Q: What does HSE06 give for rhombohedral Cd7S5SeTe in No. 160?
A: The calculated band gap is 0.00 eV.

Task: estimate the MS1 result for tetragonal Al2CoIr in No. 123.
Answer: density of states within about 0.2 eV of the Fermi energy 0.217 states/eV per atom, ⟨v_F⟩ 6.033 10⁵ m/s, spin polarization around the Fermi energy 36.71 % and largest local spin magnetic moment μ_spin 0.616 Bohr magnetons

Q: What does GGA-PBEsol give for tetragonal HgNiPt4 in No. 123?
A: The lowest q = 0 optical phonon frequency ν_opt (minus sign if imaginary) is 52.65 cm-1.

Task: estimate the GGA-PBEsol result for CoAg2Cu2 in I4/mmm.
Answer: bulk modulus 151 GPa

Task: estimate the SCAN+rVV10 result for trigonal SnTlSbBr6 in No. 149 (same cell size and shape as TlGeSbBr6).
Answer: calculated direct band gap 2.025 eV

Q: What does MACE-MPA-0 (machine-learned potential) give for tetragonal Ga4Pt5Mn in No. 123?
A: The lowest q = 0 optical phonon frequency ν_opt (minus sign if imaginary) is 29.85 cm-1.

Task: estimate the r²SCAN result for Zr4P in Pm-3m.
Answer: bulk modulus 110 GPa

Q: What does LDA+U+SOC give for tetragonal PtLuSi in No. 109?
A: The calculated band gap is 0.00 eV.